r2SCAN gives SrPd9Ge3 [C2/m, #12] a L* (CIELAB colour) of 81, an a* of 1, a CIELAB b* (+ yellow, − blue) of 5 and a CIELAB chroma of 6.
r2SCAN+rVV10 gives PBr3 (phosphorus tribromide) [Pnma, #62] an n-type DOS effective mass of 3.7 m0, a 300 K effective density of conduction-band states N_C of 1.8e+20 cm^-3, an energy separation to the next conduction band of 0.00 eV, a hole effective mass of 1.9 m0, a hole density-of-states effective mass of 2.8 m0 and an effective valence band density of states (300 K) of 1.2e+20 cm^-3.
r2SCAN gives ZrCd [P4/nmm, #129] an interband contribution to ε_2 at 3 eV of 17 and an interband contribution to ε_2 at 5 eV of 6.0.
r2SCAN gives Cu2MnTi3S8 [R-3m, #166] (remark: metallic, and in good metals electrons carry most of the heat) a ratio of bulk to shear moduli (K/G) of 2.38, a P-wave velocity V_P of 6.02 km s⁻¹, a speed of sound (transverse waves) of 3.12 km s⁻¹, a mean acoustic wave velocity of 3.50 km s⁻¹, a T_Debye of 398 K and a glass limit of κ_lat of 1.0 W/(m K).
HSE06 predicts that Na3LaMn3O3(AsO4)3 [P63/m] has a calculated lowest direct bandgap of 3.26 eV.
r2SCAN gives Ti2TaZnC [P4/mmm, #123] a C-site V_zz of -0.30 ×10²¹ V/m² and a quadrupole asymmetry parameter for carbon of 0.00.
r2SCAN gives MgZr2N [R-3m, #166] a ΔE_f of -0.97 eV atom⁻¹.
r2SCAN+rVV10 shifted to the HSE06 gap gives Rb2TiBr5Cl [I4mm, #107] a calculated absorption onset energy minus bandgap of 0.12 eV, a direct-transition absorption onset at α = 10 × 10⁴ cm⁻¹ of 3.01 eV, a direct optical absorption coefficient α at λ = 589 nm of 0.00 per μm and an ideal solar conversion efficiency of a 0.5 micron thick PV cell without phonon-assisted absorption of 8.7 %.
r2SCAN+rVV10 gives Cs3AlS3 [P21/c] an average Bader charge of Cs of 0.79 e, an average Bader charge of Al of 2.32 e and an average Bader charge of S of -1.57 e.
r2SCAN predicts that ZrP2O7 (zirconium pyrophosphate) [Pa-3, #205] has an n-type DOS effective mass of 2.5 m0, a 300 K effective density of conduction-band states N_C of 1e+20 cm^-3, an energy separation to the next conduction band of 0.00 eV, a hole effective mass of 9.4 m0, a hole density-of-states effective mass of 21 m0 and an effective valence band density of states (300 K) of 2.3e+21 cm^-3.
r2SCAN gives LaYCuSi3 [Fmmm, #69] a mean La Bader volume of 21.7 Å³, a mean Y Bader volume of 16.5 Å³, a mean Cu Bader volume of 18.0 Å³ and a mean Si Bader volume of 21.4 Å³.
r2SCAN shifted to the HSE06 gap gives HP-potassium triborate a refractive index at 589 nm at 51° to the c axis of 1.55, a refractive index n along [010] at λ = 589 nm of 1.60 and a 589 nm refractive index along an indicatrix axis inclined at 37° to a of 1.62.
r2SCAN+rVV10 gives SbAs2P [R3m, #160] a density of states at the Fermi energy of 0.087 per eV per atom.
r2SCAN predicts that Ba5Au2Ga [I4/mcm, #140] has a magnetic moment of 0.05 μ_B/atom.
r2SCAN gives AuGeS [Pmn21, #31] a single-crystal elastic constant C44 of 24.1 GPa, a single-crystal elastic constant C55 of 21.6 GPa and a single-crystal elastic constant C66 of 12.3 GPa.
r2SCAN predicts that La6N5S [C2/m, #12] has a mean La Bader volume of 20.5 Å³, a mean N Bader volume of 17.7 Å³ and a mean S Bader volume of 25.5 Å³.